Computed values

When Nb2Pt7 (C2/m) is calculated with OFR2, the density of states within about 0.2 eV of the Fermi level is 0.792 states/eV per atom.
When NbRuO4 (Cmmm) is calculated with LAK, the density of states within about 0.2 eV of the Fermi level is 0.572 states/eV per atom.
We ran BLYP on LiTiPb2O6 (R3) (-1.5% uniaxial strain along [1-100]) and found that its density of states within about 0.2 eV of the Fermi level is 0.295 states/eV per atom.
We ran BLYP on NiAuAgIn (F-43m) and found that its density of states within about 0.2 eV of the Fermi level is 0.488 states/eV per atom and its mean Fermi velocity is 7.782 10⁵ m/s.
When Ti6RhPd (Pm-3) (on the lattice of V6RhPd) is calculated with rev-vdW-DF2 (remark: doubtful: the average over energy may be far from the value at the Fermi level itself, and can even change the other way), the density of states within about 0.2 eV of the Fermi level is 1.216 states/eV per atom.
We ran optB86b-vdW on Rh7Ag (Fm-3m) (+2.4% biaxial strain in the (001) plane, other dimensions held) and found that its density of states within about 0.2 eV of the Fermi level is 1.723 states/eV per atom.
We ran DFT (LDA) on Hf4TaC5 (I4/m) and found that its density of states within about 0.2 eV of the Fermi level is 0.188 states/eV per atom.
When SnAl2C (R-3m) (on the lattice of GaAl2C) is calculated with DFT-r2SCAN, the density of states within about 0.2 eV of the Fermi level is 0.193 states/eV per atom and the mean Fermi velocity is 11.70 10⁵ m/s.
We ran DFT-r2SCAN on CoSn2 (I4/mcm) and found that its density of states within about 0.2 eV of the Fermi level is 0.449 states/eV per atom.
When BaAgZn6 (P4/mmm) is calculated with SOGGA11, the density of states within about 0.2 eV of the Fermi level is 0.512 states/eV per atom.
We ran WC on FeCoSi (P63/mmc) and found that its density of states within about 0.2 eV of the Fermi level is 1.057 states/eV per atom, its spin polarisation near the Fermi level is -37.34 % and its largest spin moment on one atom is 1.727 μB.
We ran PBEsol+SOC on PrMnTiSn2 (I-4m2) (remark: doubtful) and found that its density of states within about 0.2 eV of the Fermi level is 1.989 states/eV per atom, its largest spin moment on one atom is 2.910 μB and its largest orbital moment on one atom, in size is 1.593 μB.
When CoRhPtNi (Pmmm) is calculated with LDA+SOC, the density of states within about 0.2 eV of the Fermi level is 1.593 states/eV per atom, the largest spin moment on one atom is 1.579 μB and the largest orbital moment on one atom, in size is 0.094 μB.
We ran DFT-HSE06 on In6GaBi (P4/mmm) and found that its density of states within about 0.2 eV of the Fermi level is 0.388 states/eV per atom.
We ran DFT-HSE06 on Ba2PtCu (P21/m) and found that its density of states within about 0.2 eV of the Fermi level is 0.470 states/eV per atom, its shear modulus (Hill average) is 13.78 GPa, its Young's modulus (Hill average) is 34.77 GPa, its energy relative to the R3m structure is 26.78 meV/atom, its Poisson's ratio (Hill average) is 0.262 and its longitudinal speed of sound in a polycrystal is 2.474 km/s.
When UCu5 (F-43m) is calculated with DFT-PBEsol, the density of states within about 0.2 eV of the Fermi level is 3.591 states/eV per atom.
We ran DFT-r2SCAN on RuNiAl2 (P4/mmm) and found that its density of states within about 0.2 eV of the Fermi level is 0.212 states/eV per atom and its mean Fermi velocity is 6.641 10⁵ m/s.
We ran WC on SbRuO3 (Pm-3m) (remark: doubtful) and found that its density of states within about 0.2 eV of the Fermi level is 0.763 states/eV per atom, its spin polarisation near the Fermi level is -36.49 % and its largest spin moment on one atom is 0.758 μB.
We ran DFT-PBEsol on Ru3PtAl4 (R-3m) (-1.5% biaxial strain in the (0001) plane) and found that its density of states within about 0.2 eV of the Fermi level is 0.381 states/eV per atom, its energy relative to the unstrained cell is 8.451 meV/atom and its mean in-plane stress, positive in tension is -6.814 GPa.
When Zr2PdAg3Al2 (P3m1) is calculated with DFT-HSE06, the density of states within about 0.2 eV of the Fermi level is 0.347 states/eV per atom.
When Nd2MnReSn2 (P-4m2) (at 4.5 GPa) is calculated with MVS (remark: doubtful), the density of states within about 0.2 eV of the Fermi level is 0.747 states/eV per atom, the spin polarisation near the Fermi level is 17.10 % and the largest spin moment on one atom is 3.766 μB.
When HgZnO2 (I41/amd) is calculated with DFT-r2SCAN, the density of states within about 0.2 eV of the Fermi level is 0.120 states/eV per atom.
We ran r²SCAN+SOC on ZrAu4 (I4/m) and found that its density of states within about 0.2 eV of the Fermi level is 0.354 states/eV per atom.
When Ti2PSn (P63/mmc) is calculated with DFT-r2SCAN, the density of states within about 0.2 eV of the Fermi level is 0.811 states/eV per atom.
We ran DFT-r2SCAN on rock-salt ScSe (-3% biaxial strain in the (111) plane) and found that its density of states within about 0.2 eV of the Fermi level is 0.569 states/eV per atom, its mean Fermi velocity is 6.592 10⁵ m/s, its energy relative to the unstrained cell is 13.40 meV/atom and its mean in-plane stress, positive in tension is -3.447 GPa.
We ran DFT (LDA) on Ca2Co3Cd (R-3m) (spins 120° order) and found that its density of states within about 0.2 eV of the Fermi level is 1.349 states/eV per atom, its largest spin moment on one atom is 0.786 μB and its energy relative to the parallel start is 117.1 meV per Co atom.
When BeAg2SnSe4 (I-42m) (+2% biaxial strain in the (001) plane) is calculated with DFT-PBEsol, the density of states within about 0.2 eV of the Fermi level is 0.120 states/eV per atom, the energy relative to the unstrained cell is 3.317 meV/atom and the mean in-plane stress, positive in tension is 1.074 GPa.
We ran DFT-r2SCAN on HfPtAu7 (Imm2) and found that its density of states within about 0.2 eV of the Fermi level is 0.448 states/eV per atom.
When Os6BSi2 (P-62m) is calculated with DFT-PBEsol, the density of states within about 0.2 eV of the Fermi level is 0.623 states/eV per atom.
We ran WC on Ag2SrO2 (P-3m1) and found that its density of states within about 0.2 eV of the Fermi level is 0.491 states/eV per atom.
We ran DFT-PBEsol on Pt5Zn (P4/mmm) and found that its density of states within about 0.2 eV of the Fermi level is 1.257 states/eV per atom.
We ran DFT-r2SCAN on Ti3Mo5 (Cmmm) and found that its density of states within about 0.2 eV of the Fermi level is 1.267 states/eV per atom.